First-principles data

Na2GeCl4 (Cmmm); DFT-LDA; calculated band gap: 2.93 eV
InGaAl₄P₂As₄ (Cm, monoclinic), +1% isotropic strain within the (100) plane; r2SCAN meta-GGA; calculated band gap: 1.77 eV
ZnCdO₂ (P4/mmm, tetragonal), +2.4% strain applied along the [001] axis; vdW-DF2; calculated band gap: 0.00 eV
Ag₃Al (Cmmm, orthorhombic); HSE06 hybrid DFT; calculated band gap: 0.00 eV
Ir₂Mg₃ (P-3m1, trigonal); HSE06 hybrid DFT; calculated band gap: 0.00 eV
CoBi₂O₆ (P-31m, trigonal), +0.8% strain applied along the [0001] axis; r²SCAN+rVV10; calculated band gap: 0.00 eV
Cd₃Zn₃S₂Te₄ (P3m1, trigonal); HISS; calculated band gap: 1.26 eV
Ir₇Ga (Fm-3m, cubic); HSEsol; calculated band gap: 0.00 eV
chalcopyrite ZnSnSb₂, (001)-plane biaxial strain: +3.6%, cell clamped out of plane; HSE06 hybrid DFT; calculated band gap: 0.00 eV; vs observed: unstrained ZnSnSb2 (chalcopyrite, I-42d): band gap = 0.4 eV
InGaS₂Se (Cm, monoclinic), (001)-plane biaxial strain: +2.25%, cell clamped out of plane; DD-RSH-CAM; calculated band gap: 1.83 eV
In₂Sc₂Ni (Fmmm, orthorhombic); GGA-PBEsol; calculated band gap: 0.00 eV
Al₂Ga₂P₂NSb (Pmm2, orthorhombic); DFT-LDA; calculated band gap: 0.00 eV